Calculated properties

rev-vdW-DF2 predicts that Be2Ge2BiSb3 (C2) has an average DOS within approximately ±0.2 eV of the Fermi level of 0.032 states/eV per atom.
RPA@r²SCAN gives Sn₂Pt₂Rh (P-3m1) an E_f of -0.37 eV/atom.
r2SCAN gives InNb₄C₂P (P-6m2) an E_f of -0.75 eV/atom.
PET-OMat-S (machine-learned potential) predicts that ZnRuPtZr (F-43m) has a volume of 16.1 Å³ per atom.
r2SCAN predicts that SnIn₂CuAu₂ (R3m) has an average DOS within approximately ±0.2 eV of the Fermi level of 0.341 states/eV per atom.
PBEsol gives CoTiSi (P-62m) (uniaxially strained by +1.2% along [11-20]) an average DOS within approximately ±0.2 eV of the Fermi level of 0.751 states/eV per atom, a strain energy of 1.534 meV atom⁻¹ and a uniaxial stress (tension positive) of 2.993 GPa.
r2SCAN predicts that Pd₅YGe (P4/mmm) has an average DOS within approximately ±0.2 eV of the Fermi level of 0.149 states/eV per atom.
r2SCAN predicts that Zn₅HgS₆ (P3m1) has a hole eff. mass (directional harmonic avg.) of 0.584 m₀.
PBEsol+DMFT gives In₂Ni₂Sb (P-3m1) (at the lattice parameters of Au₂In₂Sb) a largest long-lived d-shell local moment in the paramagnetic state of 0.077 Bohr magnetons, a maximum short-time (τ = 0) d-shell moment of 0.966 Bohr magnetons and an effective mass enhancement of 1.302.
r2SCAN gives B2NP (P-4m2) (at 2 GPa) (remark: without LO-TO splitting) a maximum zone-center phonon frequency (no LO-TO splitting) of 928 cm⁻¹.
OFR2 predicts that PtV₃Hf₂ (R-3m) (+1.5% strain along the [0001] axis, no transverse cell relaxation) has an average DOS within approximately ±0.2 eV of the Fermi level of 0.798 states/eV per atom, a strain energy of 3.283 meV atom⁻¹ and a uniaxial stress (tension positive) of 4.846 GPa.
r2SCAN predicts that Ba2MgF6 (I4/mmm) has a total (electronic + ionic) dielectric constant of 12.5.
PBEsol predicts that NaKRbAs (F-43m) has a min. optical phonon freq. at Γ (imag. as negative) of 71.33 cm⁻¹ and an extraordinary minus ordinary refractive index of 0.000.
r2SCAN predicts that AlTa (Cmmm) has a lattice parameter a of 3.784 Å, a b of 4.168 Å, a unit cell dimension c of 4.195 Å, a crystallographic density Dx of 10.44 g cm⁻³ and a mean NN distance of 2.815 Å.
MACE-MPA-0 (machine-learned potential) gives Pb5Au2O8 (I4/mmm) a volume of 16.5 Å³ per atom.
PBEsol predicts that V₂Ca₂O₇ (C2/m) has a ΘD (elastic) of 431.4 K.
HISS gives IrCdRbBrCl₅ (P1) a calculated bandgap energy of 4.51 eV.
MACE-MPA-0 (machine-learned potential) gives GeSiO₄ (Cmmm) (+0.8% isotropic strain within the (010) plane) a volume of 9.0 Å³ per atom.
TPSS predicts that Sr₄N₂HBr (R-3m) has a CBM effective mass of 0.78 m₀.
SG4 predicts that AlB₄N₅ (I-4m2) has a min. optical phonon freq. at Γ (imag. as negative) of 242.1 cm⁻¹.
r2SCAN predicts that VKOBr₃Cl (P1) (+1.5% (001) biaxial strain, out-of-plane dimension fixed) (remark: without LO-TO splitting) has a maximum zone-center phonon frequency (no LO-TO splitting) of 1023 cm⁻¹.
MACE-MPA-0 (machine-learned potential) predicts that CuHg2BSe4 (I-4) has a volume of 23.4 Å³ per atom.
LDA predicts that IrKS₂ (P6₃/mmc) (remark: doubtful: it includes the strain energy of another functional's geometry) has an E_f of -0.87 eV/atom.
HSE03 predicts that PdScGe (P-62m) has a volume of 17.1 Å³ per atom.
r²SCAN+D3(BJ) gives SnH (R-3m) a volume of 19.6 Å³ per atom.
HSE06+D3(BJ) predicts that SbS₂ (C2/m) has a min. optical phonon freq. at Γ (imag. as negative) of 45.79 cm⁻¹.
rev-vdW-DF2 gives PbSc2S4 (R-3m) a calculated smallest direct gap of 1.854 eV.
TASK predicts that K₃CsH₄ (I4/mmm) (pressurized to 4.5 GPa) has a calculated smallest direct gap of 4.454 eV.
HSE06 predicts that ZnTi₂Ge (P4/mmm) has an elastic constant C13 of 95.47 GPa, an elastic constant C33 of 204.3 GPa, an elastic constant C44 of 117.0 GPa, a VRH Poisson's ratio of 0.247, a polycrystalline longitudinal elastic wave velocity vl of 6.112 km s⁻¹ and a transverse wave speed cT in a polycrystalline solid of 3.542 km s⁻¹.
HSE06 predicts that W (Pm-3n) (+1.5% isotropic strain within the (001) plane) has a min. optical phonon freq. at Γ (imag. as negative) of 93.36 cm⁻¹.
LDA gives IrRuTiMg (F-43m) (+2% (111) biaxial strain, out-of-plane dimension fixed) an average DOS within approximately ±0.2 eV of the Fermi level of 0.737 states/eV per atom and a mean Fermi speed of 4.284 10⁵ m/s.
PET-OMAD-S (machine-learned potential) predicts that Ga₄PAs₂Sb (R3m) has an E_f of -0.25 eV/atom.